the ligand redistribution SiH₃F(g) + BH₃(g) → SiH₄(g) + BH₂F(g) was studied in ωB97X-D3(BJ), where its activation entropy ΔS‡ at 298 K and 1 bar for the singlet pathway from isolated reactants equals -132.7 J/(mol K) and its ΔZPE‡ (singlet, relative to separated reactants) equals 14.4 kJ/mol. the ligand redistribution Si(CH₃)₂(OCH₃)₂(g) + Al(CH₃)₃(g) → Si(CH₃)₃(OCH₃)(g) + Al(CH₃O)(CH₃)₂(g) was studied in ωB97X-D3(BJ), where its activation entropy ΔS‡ at 298 K and 1 bar for the singlet pathway from isolated reactants equals -219.7 J/(mol K) and its ΔZPE‡ (singlet, relative to separated reactants) equals 12.2 kJ/mol.